Calculated properties

AgCdGaTe3 (Cm, monoclinic); QSGW; computed energy band gap 1.14 eV